Simulation summary

SrCa3Sn2 (Pmc21), (010) surface, ending in Sr over Sn by r2SCAN meta-GGA -> empty surface states below conduction bottom 0.17 eV, tensile surface stress averaged over directions -0.2 N/m
tetragonal LaAu2F8 (I422, no. 97), (001) face, outermost layer a half-occupied layer of Au, subsurface 4 F by r2SCAN meta-GGA -> outer atoms move out from slab middle (Au) -1.19 Å
trigonal Ca3Mg2Cu2As4 (P-3m1, no. 164), (10-12) face, outermost layer a half-occupied layer of Ca, subsurface Cu by r2SCAN meta-GGA -> tensile surface stress averaged over directions 0.2 N/m
rutile SnO2 (P4_2/mnm, no. 136), Co_Sn, in the growth that favours it most by r2SCAN with HSE06 band edges (remark: further charges may be stable) -> formation energy with Fermi level at valence band top (charge +3) 1.58 eV, formation energy with Fermi level at valence band top (charge +2) 1.42 eV, formation energy with Fermi level at valence band top (charge +1) 1.05 eV, formation energy with Fermi level at valence band top (charge 0) 1.84 eV, formation energy with Fermi level at valence band top (charge -1) 3.83 eV, formation energy with Fermi level at valence band top (charge -2) 7.00 eV
Gd3Y13O24 (C2) by r2SCAN meta-GGA -> magnetic moment 0.17 μB per atom
monoclinic KGdGeS4 (P2_1, no. 4), (001) face, outermost layer K, subsurface S by r2SCAN+rVV10 -> outer atoms move out from slab middle (K) -0.20 Å
Cr2GaC (P63/mmc), dilute Al solute by r2SCAN meta-GGA (remark: it replaces Ga; with a chemical potential of -0.42 eV for the replaced atom) -> heat of solution from its element -0.35 eV
hexagonal Ba5As3 (P6_3/mcm, no. 193), (0001) face, outermost layer a half-occupied layer of Ba, subsurface Ba3As3 by r2SCAN+rVV10 -> outer atoms move out from slab middle (Ba) -0.16 Å
monoclinic Ca2MgMoO6 (P2_1/c, no. 14), (10-1) face, outermost layer O, subsurface O by r2SCAN meta-GGA -> surface energy 1.23 J/m²
barite-type SrSO4, C_O, site 4c at 0.41 0.25 0.91 by r2SCAN with HSE06 band edges -> zero phonon line (electron capture at charge -1) 3.06 eV, relaxation energy (electron capture at charge -1) 1.33 eV, mean phonon energy (electron capture at charge -1) 75 meV, lower bound on the Huang Rhys factor (electron capture at charge -1) 17.8, classical barrier to nonradiative capture (electron capture at charge -1) 0.56 eV, emission peak if radiative (electron capture at charge -1) 1.73 eV
monoclinic AlTaO4 (C2/m, no. 12), Cl_O, site 4i at 0.14 0 0.03 by r2SCAN with HSE06 band edges -> unpaired electrons (charge +1) 0.00, unpaired electrons (charge 0) 1
rhombohedral KTbS2 (R-3m, no. 166), K_i, in the growth that favours it most by r2SCAN+rVV10 with HSE06 band edges -> formation energy with Fermi level in mid gap 0.93 eV
scheelite LuNbO4 (I4_1/a, no. 88), Lu_i by r2SCAN with HSE06 band edges -> unpaired electrons (charge +3) 0.00, unpaired electrons (charge +2) 1, unpaired electrons (charge +1) 2, unpaired electrons (charge 0) 1, unpaired electrons (charge -1) 0.00
tetragonal Ca5Si3 (I4/mcm, no. 140), (101) face, outermost layer Ca, subsurface Ca and Si by r2SCAN meta-GGA -> work function 2.57 eV
SrGa2 (P6/mmm), (0001) surface, ending in half a plane of Sr over 2 Ga by r2SCAN meta-GGA -> tensile surface stress averaged over directions -0.7 N/m
monoclinic ThIBr3 (C2/m, no. 12) by r2SCAN+rVV10 -> volume 38.5 Å³ per atom
monoclinic MgSiAsP (Cc, no. 9) by r2SCAN meta-GGA -> volume 22.1 Å³ per atom
cubic Ba2InIrO6 (Fm-3m, no. 225), (110) face, outermost layer 2 O, subsurface Ba2InIrO2 by r2SCAN meta-GGA -> moment within spheres of topmost atoms (Ir) 0.89 μB
rhombohedral Zn2TeSe (R3m, no. 160), Se_Zn, site 3a at 0 0 0, in the growth that favours it most by r2SCAN+rVV10 with HSE06 band edges -> formation energy with Fermi level in mid gap 2.55 eV
tetragonal InBi (P4/nmm, no. 129) by r2SCAN+rVV10 -> layer thickness between outermost nuclei 3.90 Å, layer strain when freed -5.3 %, layer spacing in the crystal 5.16 Å, shortest contact between layers 3.70 Å
monoclinic InSbO4 (P2_1/c, no. 14), H_i by HSE06 hybrid DFT -> transition level above valence band (+1/0) 2.71 eV, transition level below conduction band (+1/0) 0.02 eV
triclinic BaRuO4F (P-1, no. 2), (001) face, outermost layer 2 O, subsurface Ru by r2SCAN meta-GGA -> moment within spheres of topmost atoms (Ru) 0.33 μB
orthorhombic LaAgAs2 (Pbcm, no. 57), (100) face, outermost layer LaAs, subsurface Ag by r2SCAN meta-GGA -> tensile surface stress averaged over directions 0.3 N/m
Sc2Cr3Si4 (P41212), (110) surface, ending in Sc4CrSi4 over 2 Si by r2SCAN meta-GGA -> tensile surface stress averaged over directions 1.2 N/m